Compound  Space group  System  Functional  Remark  Result
bare (0001) face of ruthenium  -  reaction HfCp(NMe2)3 → Hf(C5H5)(NMe2)2* + NMe2* (HfCp(NMe2)3 = (cyclopentadienyl)tris(dimethylamido)hafnium) at a full inhibitor layer of trimethoxy(propyl)silane (bound by Si(nPr)(OMe)3 → SiC6H15O3* + ½ H2; 1.9 per nm²), 1.57 nm² periodic slab model  optB88-vdW//r2SCAN+rVV10  not checked against measurements; a product has no bond to the surface, and might desorb; the inhibitors move aside, over an unknown barrier  energy of the adsorbed products relative to the separated reactants 1.18 eV
vacuum-separated ZrO₂ (110) slab containing 4 cation planes and constructed from the tetragonal structure (space group P42/nmc)  -  indexed with a = 3.6 Å, b = 3.6 Å, c = 5.2 Å, coverage of 2 H₂O per 26 Å² on each surface  r2SCAN+rVV10  not checked against measurements; sensitive to the arrangement of H; the k-mesh can miss a band edge  bulk-referenced electron affinity (average of the two surfaces) 1.40 eV
low-cristobalite SiO₂(101) carrying 4.9 single silanol (≡Si–OH) sites per nm²  -  etch step (*CH2)(*O)2SiF + HCl(g) → (*CH2)(*O)SiClF + *OH (HCl breaking the Si-O back bond; CH2 in place of one of the site's O neighbours), lateral cell size: 1.63 nm²  r2SCAN+rVV10  this method missed its lab check on barriers  activation energy from the adsorbed state 1.49 eV; E_TS (relative to separated reactants) 1.13 eV; reverse barrier 0.36 eV
reaction Mo(N(CH3)2)4(g) + 2 chd(g) → Mo(s) + 2 cyclo[CH2CH2CH2CH2CHCH](g) + 4 CH3NCH2(g)  -  chd: 1,3-cyclohexadiene  rev-vdW-DF2  this method missed its lab check, putting depositions too far uphill  ΔE_rxn (electronic) 0.58 eV; free energy change of the reaction at 200 °C, 1 bar of each gas -1.81 eV; free energy change of the reaction at 300 °C, 1 bar of each gas -2.26 eV; free energy change of the reaction at 400 °C, 1 bar of each gas -2.71 eV
YCu₂Sn₂  P4/nmm  r2SCAN-optimized geometry  HSE06 + Boltzmann transport with a constant relaxation time  the same calculation in r2SCAN missed its lab check on Hall coefficients for a constant mean free path  weak-field ordinary Hall coefficient at 295 K with the magnetic field along the a axis 0.951 ×10⁻¹⁰ m³/C; ordinary weak-field Hall coefficient at 295 K with the field along the c axis (negative for electron-like carriers) 1.25 ×10⁻¹⁰ m³/C; 295 K ordinary Hall coeff. (low field, avg. over directions, − for electrons, + for holes) 1.05 ×10⁻¹⁰ m³/C
a-Ga-Zn-O (cation ratio Ga:Zn = 2:1)  -  Ga atom (bonded to 5 O; 2.75 Å from the defect) at interstitial H (charge +1; as a hydroxyl; nearest metals Ga at 2.4 Å, Zn at 2.5 Å, Zn at 2.5 Å, Ga at 2.7 Å and Ga at 2.8 Å)  HSE06 on r2SCAN geometries  such values missed their lab check; a learned potential made the glass  quadrupole interaction constant C_Q of the ⁷¹Ga nucleus -15.7 MHz
the gas-phase dissociative ionization e⁻ + Ru(dmae) → Ru + dmae⁺ (rearranged) + 2 e⁻  -  dmae: 2-dimethylaminoethoxo  PBE0-D3(BJ)//ωB97X-D3(BJ)  not checked against measurements; a ground state's spin is unsure; an atom's spin-orbit lowering may be too small  0 K thermochemical threshold energy 7.98 eV
product complex (PC) for the ligand exchange AlF₃(g) + SiCl₄(g) → AlClF₂(g) + SiCl₃F(g)  -  spin singlet  ωB97X-D3(BJ)  -  Al–F distance (bond broken in the reaction) 1.97 Å; Al–F Mayer BO (bond cleaved in the reaction) 0.37; Si–Cl distance (bond broken in the reaction) 4.27 Å; Si–Cl Mayer BO (bond cleaved in the reaction) 0.00; aluminum–chlorine distance for the bond that the reaction forms 2.08 Å; Mayer bond order (MBO) of the Al–Cl bond created during the reaction 1.20